crystal  symmetry  method  result
LaZnGa4  Cmcm, no. 63  r2SCAN  real part of the relative permittivity at 633 nm -14; ε2 at 633 nm 25
ordered MgIn0.5Ga2.5  Pbam, no. 55  r2SCAN  absorptive part of the interband relative permittivity at 3 eV 7.4; absorptive part of the interband relative permittivity at 5 eV 1.7
AcAgCl4  C2/m, no. 12  r²SCAN+rVV10  E above hull 89 meV/atom; atomisation energy per atom 4.15 eV atom⁻¹; ρ 4.84 g/cc; energy of formation including the spin-orbit interaction -2.105 eV atom⁻¹
V2FeB2  Immm, no. 71  r2SCAN  B0 260 GPa
ordered ScSb0.75P0.25  Cmmm, no. 65  r2SCAN  G-modulus 45.5 GPa; elastic modulus 114 GPa; Poisson ratio 0.25; ρ 5.04 g/cc; bulk modulus 76.7 GPa; universal anisotropy index (5G_V/GR + KV/KR − 6) 0.70
Pr14C14Cl9  Pc  r2SCAN  average Bader charge of Pr 1.72 e; average Bader charge of C -1.18 e; average Bader charge of Cl -0.84 e
PdHg  P2_13, no. 198  r2SCAN  average Bader charge of Pd -0.09 e; average Bader charge of Hg 0.09 e
rubidium indium molybdate  P-3m1, no. 164  r2SCAN  NN Mo–O separation 1.72 Å; NN In–O separation 2.13 Å; NN Rb–O separation 3.02 Å
ordered In2.5Ga0.5Sn  Pbam, no. 55  r2SCAN  absorptive part of the interband relative permittivity at 3 eV 5.3; absorptive part of the interband relative permittivity at 5 eV 1.1
Ba2CaGa3Sn4  P-4m2, no. 115  r2SCAN  absorptive part of the interband relative permittivity at 3 eV 15; absorptive part of the interband relative permittivity at 5 eV 5.4
Ni4ZnB  Immm, no. 71  r2SCAN  reflectance at 450 nm 50 %; reflectance at 550 nm 61 %; reflectance at 633 nm 65 %; reflectance at 650 nm 66 %
Hf4AuAl3  Pmm2, no. 25  r2SCAN  reflectance at 450 nm 45 %; reflectance at 550 nm 45 %; reflectance at 633 nm 49 %; reflectance at 650 nm 49 %
LaRu2As2  I4/mmm  r2SCAN  unscreened Drude plasma frequency ħω_p 4.18 eV; lowest principal unscreened plasma frequency 3.46 eV; lowest plasmon excitation energy 15.55 eV; solar absorptance at zero transmittance 50 %; light transmittance τv of a 10 nm layer 23 %; width of the photon-energy range with hyperbolic dispersion 0.00 eV
C16H12FeN8  C2/c, no. 15  r2SCAN  bandgap (r2SCAN, SOC not included) 2.10 eV
iron(III) oxyfluoride  Pmn2_1, no. 31  r²SCAN+U shifted to the HSE06 gap  threshold energy for direct absorption of 1 per micrometer 4.01 eV; computed absorption onset relative to the band gap 0.11 eV; threshold energy for direct absorption of 10 per micrometer 4.08 eV; direct contribution to the absorption coefficient at 589 nm 0.00 per μm; ideal solar cell efficiency for a 0.5 μm thick absorber with direct absorption only 0.0 %
TlPuF4  P4/mmm  r2SCAN  magnitude of the Pu spin magnetic moment with spin-orbit coupling 4.35 μ_B